formula, symmetry, system, experiment, method, remark, result
MnSn₂ (manganese distannide), "P4/mmm, No. 123", -, "MnSn2 (tetragonal, I4/mcm): ordered moment = 2.33 μB (for Mn, 4.2 K)", r²SCAN+SOC, not the ground state, density of states within about 0.2 eV of the Fermi energy 0.497 states/eV per atom; maximum atom-resolved spin moment 3.864 μ_B; maximum absolute local orbital moment 0.026 μ_B
WTa₂Ru₅ intermetallic, "Fmm2, No. 42", -, -, HSE06 hybrid DFT, -, density of states within about 0.2 eV of the Fermi energy 0.586 states/eV per atom
hexagonal vanadium disilicide, -, under biaxial strain of +2% in the (11-20) plane, -, MS0, -, density of states within about 0.2 eV of the Fermi energy 0.554 states/eV per atom; strain energy per atom 14.88 meV/atom; avg. in-plane stress (+ = tension) 8.822 GPa
W4NbC5, Amm2, -, -, r2SCAN meta-GGA, -, density of states within about 0.2 eV of the Fermi energy 0.325 states/eV per atom
SnSi₆C, "P3m1, No. 156", P = 10 GPa, -, DFT (PBEsol), -, density of states within about 0.2 eV of the Fermi energy 0.213 states/eV per atom
TiC (titanium carbide), "P6/mmm, No. 191", lattice fixed to that of TiO, -, HSE06 hybrid DFT, -, density of states within about 0.2 eV of the Fermi energy 0.517 states/eV per atom
VRu₂Zn intermetallic, "P4/mmm, No. 123", uniaxial [110] strain of -1%, -, DFT (PBEsol), -, density of states within about 0.2 eV of the Fermi energy 0.675 states/eV per atom; Fermi velocity averaged over the Fermi surface 3.556 10⁵ m/s; strain energy per atom 1.174 meV/atom; uniaxial normal stress (compression negative) -2.902 GPa
ScZrRuCo intermetallic, "F-43m, No. 216", -, -, WC, -, density of states within about 0.2 eV of the Fermi energy 0.511 states/eV per atom; Fermi velocity averaged over the Fermi surface 3.464 10⁵ m/s
TiNb2Mn3, P4/mmm, -, -, HSE06 hybrid DFT, -, density of states within about 0.2 eV of the Fermi energy 0.257 states/eV per atom; maximum atom-resolved spin moment 0.104 μ_B
TiPd₂Zn intermetallic, "P4/mmm, No. 123", -, -, r²SCAN+D3(BJ)-ATM, -, density of states within about 0.2 eV of the Fermi energy 0.820 states/eV per atom; Fermi velocity averaged over the Fermi surface 2.968 10⁵ m/s
YCuP, P-6m2, -, -, HISS, -, density of states within about 0.2 eV of the Fermi energy 0.350 states/eV per atom; Fermi velocity averaged over the Fermi surface 5.620 10⁵ m/s; Voigt–Reuss–Hill shear modulus 81.43 GPa; polycrystalline Young's modulus (Hill) 198.1 GPa; elastic stiffness constant C11 249.6 GPa; elastic stiffness constant C12 87.19 GPa
Cu (copper), -, under biaxial strain of +0.5% in the (110) plane, -, HSE12, -, density of states within about 0.2 eV of the Fermi energy 0.209 states/eV per atom; Fermi velocity averaged over the Fermi surface 15.57 10⁵ m/s